r2SCAN gives the β-Sn (433) twin GB (remark: not checked against measurements; r2SCAN puts another bulk phase lower; a lower structure may exist; may depend on the cell's size; the boundary is a wide layer) a work of separation to the crystal's plain, relaxed faces of 0.76 J/m².
r2SCAN gives the Σ51 (551)[1-10] symmetric tilt grain boundary in diamond-cubic Ge (remark: not checked against measurements) a work of separation to the crystal's plain, relaxed faces of 2.05 J/m² and a work of cleaving the perfect crystal on the boundary's planes of 2.46 J/m².
r2SCAN gives the Σ33 [1-10](441) symmetrical tilt grain boundary in body-centered cubic tungsten (remark: not checked against measurements) a work of separation to the crystal's plain, relaxed faces of 4.93 J/m² and a work of cleaving the perfect crystal on the boundary's planes of 7.54 J/m².
r2SCAN gives the (20-21) twin grain boundary in WC-structured WC (remark: not checked against measurements) a work of separation to the crystal's plain, relaxed faces of 5.08 J/m² and a work of cleaving the perfect crystal on the boundary's planes of 7.84 J/m².
r2SCAN gives the Σ3 (22-1)/(001)[1-10] asymmetric tilt grain boundary in fcc Au (remark: not checked against measurements) a work of separation to the crystal's plain, relaxed faces of 1.76 J/m² and a work of cleaving the perfect crystal on the boundary's planes of 2.03 J/m².
r2SCAN gives [1-210](20-25) STGB of hcp Re (remark: not checked against measurements; a lower structure may exist) a work of separation to the crystal's plain, relaxed faces of 5.79 J/m².
r2SCAN gives the Σ11 (77-1)/(-5-57)[1-10] asymmetric tilt grain boundary in diamond-cubic Si (remark: not checked against measurements; a lower structure may exist; may depend on the cell's size) a work of separation to the crystal's plain, relaxed faces of 2.67 J/m².
r2SCAN gives the Σ3 (110) twist grain boundary in rock-salt TiC (remark: not checked against measurements) a work of separation to the crystal's plain, relaxed faces of 4.95 J/m² and a work of cleaving the perfect crystal on the boundary's planes of 7.81 J/m².